Compound & System & Functional & Remark & Onset of the O K-edge absorption (where the cross-section reaches 0.25 Mb) [eV] & Centroid of the O K-edge absorption (over 528 to 548 eV) [eV] & Peak energy of the O K-edge absorption (1st of 3 peaks) [eV] & Peak energy of the O K-edge absorption (2nd of 3 peaks) [eV] & Peak energy of the O K-edge absorption (3rd of 3 peaks) [eV] \\
\hline
underdense amorphous InGaZnO$_{4}$ of density 4.75 g/cm³ & O atom (neighbours In at 2.07 Å (which has 5 O), In at 2.12 Å (5 O), In at 2.16 Å (5 O)), no defects, quench #8, broadening = 1 eV, energy calibrated to expt. ZnO peak & r2SCAN with half a core hole & such values missed their lab check; a learned potential made the glass & 531.26 & 538.36 & 533.0 & 534.9 & 538.7 \\
amorphous In-Ga-Zn-O (In:Ga:Zn = 3:1:1) & O atom (neighbours Zn at 2.05 Å (which has 4 O), Zn at 2.08 Å (4 O), In at 2.10 Å (5 O), In at 2.16 Å (4 O); 2.46 Å from the defect) at an O vacancy (charge +2; the missing O was bonded to 3 In and 1 Zn; nearest metals In at 2.5 Å, In at 2.6 Å, Zn at 2.7 Å, In at 2.9 Å and In at 3.4 Å), 1 eV broadening, energies calibrated against the measured ZnO peak & r2SCAN with a full core hole & such values missed their lab check; a learned potential made the glass & 531.74 & 538.52 & 533.8 & 538.3 & 545.9 \\
amorphous In-Ga oxide (In:Ga = 1:2) & O atom (neighbours Ga at 1.93 Å (which has 5 O), Ga at 2.04 Å (5 O), In at 2.28 Å (6 O), In at 2.32 Å (6 O)), defect-free, quenched sample 4, 1 eV broadening, energy scale calibrated to ZnO's measured peak & LAK with a full core hole on r2SCAN geometries & such values missed their lab check; a learned potential made the glass & 532.31 & 538.32 & 534.0 & 538.2 & 545.8 \\
amorphous Ga-Zn oxide (Ga:Zn = 1:1) & O atom (neighbours Ga at 1.85 Å (which has 4 O), Ga at 1.88 Å (4 O), Ga at 1.91 Å (4 O)), defect-free, quenched sample 7, 1 eV broadening, energy scale calibrated to ZnO's measured peak & r2SCAN with a full core hole & such values missed their lab check; a learned potential made the glass & 533.33 & 538.68 & 535.8 & 537.6 & 543.4 \\